Simulation summary

## BaTb2Te4(1 0 1) surface [Pnma]
DFT-r2SCAN results
surface energy: 0.57 J/m2